Q: What does DFT-HSE06 give for Sb on Ga's site in zinc-blende GaAs (F-43m) (neutral) (remark: rough, as its electronic state depends on the k-points)?
A: The distance between Sb and its 4 nearest As neighbours is 2.71 angstrom.